crystal; symmetry; case; method; remark; defect formation enthalpy ΔH_f [eV]
cubic Au2Na; Fd-3m; neutral missing gold atom, 24-atom simulation cell, Na-rich chemical potentials; PET-OMAD-S (machine-learned potential); -; 0.54
monoclinic Sc4Y3N7; C2/m; neutral missing yttrium atom (site 1 of 2), 42-atom simulation cell, with respect to the elemental phases; r²SCAN; -; 9.00
rhombohedral PtZnGa2Al2; R3m; neutral missing gallium atom (4-fold site), 24-atom simulation cell, with respect to the elemental phases; GGA-PBE; doubtful: it includes the strain energy of another functional's geometry; 0.84
orthorhombic Ta2O5; Cmmm; neutral missing oxygen atom (site 3 of 3), 28-atom simulation cell, Ta-rich chemical potentials; SevenNet-l3i5 (machine-learned potential); -; 1.98
orthorhombic Mg10InAs; Amm2; neutral arsenic-on-magnesium antisite defect (site 3 of 7), 36-atom simulation cell, with respect to the elemental phases; GGA-PBE; doubtful: it includes the strain energy of another functional's geometry; -0.53
hexagonal PbSi2C3; P63mc; neutral carbon-on-silicon antisite defect (site 2 of 2), 36-atom simulation cell, with respect to the elemental phases; GGA-PBEsol; -; 4.64
orthorhombic YAlSi; Cmcm; neutral missing silicon atom, 36-atom simulation cell, with respect to the elemental phases; r²SCAN; -; 1.56
rhombohedral Al2AsSb; R3m; neutral antimony-on-aluminum antisite defect (next to 3 As and 1 Sb), 28-atom simulation cell, with respect to the elemental phases; SevenNet-0+D3(BJ) (machine-learned potential); -; 1.29
trigonal GeSi4C; P3m1; neutral missing silicon atom (site 2 of 4), 24-atom simulation cell, with respect to the elemental phases; revPBE; doubtful: it includes the strain energy of another functional's geometry; 2.89
hexagonal TaNbSe2Te2; P-6m2; neutral missing tellurium atom, 24-atom simulation cell, with respect to the elemental phases; r²SCAN; doubtful: it includes the strain energy of another functional's geometry; 1.61
orthorhombic NbWSi4; Cmmm; neutral missing niobium atom, 36-atom simulation cell, with respect to the elemental phases; optB88-vdW; doubtful: it includes the strain energy of another functional's geometry; 3.33
Hf2ZrSnO8; Pmmm; neutral Hf vacancy (site 2 of 2), 24-atom cell, from the pure elements; PW91; doubtful: it includes the strain energy of another functional's geometry; 17.55